Computed values

Sc2Co2Zn [Immm], (100) surface, 9.8 Å film by HSE06 -> computed energy gap 0.00 eV
VCoNi2Si5 [Imm2, orthorhombic] by r2SCAN -> E_f -0.41 eV atom⁻¹
HfCo6Zn5(010) surface [Cmmm, orthorhombic], 12.2 Å film by BEEF-vdW -> electron work function 4.84 eV
MnCoNi2 [I4/mmm] by LDA -> magnetization M 1.12 μB per atom
MgLaCuP2 [P3m1, trigonal] by PBEsol -> Debye temperature derived from elastic moduli 375.0 K
LaCoPdP2(110) surface [P4/nmm, tetragonal], 6.2 Å film by TM -> N(E) within ~0.2 eV of EF 0.704 states/eV per atom
C49 zirconium disilicide, Fe-for-Si substitution (next to 2 Si and 6 Zr), 1 in 36 by r2SCAN -> energy of substitution 0.98 eV
La3ZnIn2 [P-3m1, trigonal] by r²SCAN+D3(BJ)+SOC -> N(E) within ~0.4 eV of EF 0.797 states/eV per atom
Hf3Ta2Ge3 [P63/mcm, hexagonal], neutral Ne in an interstitial position, 32-atom cell by r²SCAN+D3(BJ)-ATM -> N(E) within ~0.4 eV of EF 0.479 states/eV per atom
Rh2Pt [I4/mmm, tetragonal], neutral Pt antisite on the Rh site, 27-atom cell, Pt-rich by r²SCAN+SOC -> E_f -0.02 eV
yttrium orthoscandate (YScO3) [Pnma, orthorhombic], La-for-Y substitution, 1 in 8 by HSE06 -> computed largest Eg near the Fermi energy 6.232 eV, computed HOMO-LUMO gap 6.232 eV; vs experiment: YScO3 (amorphous): band gap = 6.0 eV (film)
DyCo2Ge2 [I4/mmm, tetragonal] by PBEsol+DMFT (remark: 4f levels left out) -> computed energy gap 0.00 eV
Na2ZnSi2O6 [Fdd2, orthorhombic], S-for-O substitution (site 2 of 3), 1 in 24 by optB88-vdW -> computed largest Eg near the Fermi energy 3.524 eV, computed HOMO-LUMO gap 3.524 eV
Hf2NiC [Cmcm], (001) surface, 6.7 Å film by BLYP (remark: doubtful: it includes the strain energy of another functional's geometry) -> surface formation energy 2.09 J m⁻²
SrHfV2O8 [P-3m1, trigonal], neutral native vanadium interstitial, 36-atom cell by r2SCAN -> total magnetization of the cell 5 μB
hafnium disilicide (HfSi2) [C2/c, monoclinic], Sb-for-Si substitution (next to 4 Hf and 4 Si), 1 in 20 by HSE06 -> N(E) within ~0.4 eV of EF 0.257 states/eV per atom
LaY2Li2Ag [I4mm, tetragonal] by rSCAN (remark: doubtful: it includes the strain energy of another functional's geometry) -> LaY2Ag3–LaY2Li3 mixing energy (P4/mmm endmembers as reference) -19.62 meV/atom
tetragonal strontium hafnium oxide, Ir-for-Sr substitution, 1 in 6 by RS-DDH -> computed largest Eg near the Fermi energy 0.712 eV, computed HOMO-LUMO gap 0.000 eV, total magnetization of the cell 3 μB, maximum atom-resolved spin moment 2.383 μB; vs experiment: undoped SrHfO3 (cubic perovskite, Pm-3m): band gap = 6.1 eV
RbSbF3Br(010) surface [P-1, triclinic], 20.4 Å film by r²SCAN+D4 -> VBM depth below vacuum 6.20 eV
MgNi2Al(110) surface [Fm-3m, cubic], 4.1 Å film by HSE06 -> N(E) within ~0.2 eV of EF 0.397 states/eV per atom
CdZn4Se4Te(010) surface [Imm2, orthorhombic], 6.2 Å film by HSE06 -> VBM depth below vacuum 5.46 eV
Sr2Pt3ZnGe4 [C222], Si substituting for Ge (site 3 of 3), 1 in 12 by PBEsol -> N(E) within ~0.4 eV of EF 0.419 states/eV per atom
NbGa [I41/amd], (001) surface, 4.9 Å film by r²SCAN+D3(BJ)-ATM -> surface formation energy 1.94 J m⁻²
NbPtCu(11-20) surface [P-6m2, hexagonal], 6.5 Å film by HSE06 -> computed energy gap 0.00 eV